Calculated properties

* (11$\bar{2}$0)-oriented rhombohedral NbSiC$_{2}$ surface (R3m), film thickness 4.8 Å: DFT (PBE) N(E) within ~0.2 eV of E$_{F}$ 0.257 states/eV per atom
* (100)-oriented tetragonal NiCoCaAs$_{2}$ surface (I$\bar{4}$m2), film thickness 6.0 Å: WC (remark: doubtful) net magnetization 0.00 μB/atom
* skippenite (Bi$_{2}$Se$_{2}$Te) (R$\bar{3}$m), sheet, 1L: PBEsol+D3 EA 4.83 eV
* monoclinic MoW$_{3}$GeSi$_{7}$ (Cm), neutral Mo antisite on the W site (site 1 of 3), 36-atom supercell: r2SCAN+rVV10 N(E) within ~0.4 eV of E$_{F}$ 0.106 states/eV per atom
* C40 TaGe$_{2}$: r2SCAN meta-GGA N(E) within ~0.2 eV of E$_{F}$ 0.341 states/eV per atom
* (110)-oriented tetragonal CuNiCo surface (I4mm), film thickness 8.8 Å: DFT (PBEsol) net magnetization 0.80 μB/atom
* HfTiO4 (I41/a): r2SCAN meta-GGA (remark: doubtful: it includes the strain energy of another functional's geometry) alloy formation enthalpy from the P42/nmc parent compounds HfO$_{2}$ and TiO$_{2}$ -62.19 meV atom⁻¹
* orthorhombic PbMg$_{2}$BaSb (Pmm2): r2SCAN+rVV10 N(E) within ~0.4 eV of E$_{F}$ 0.183 states/eV per atom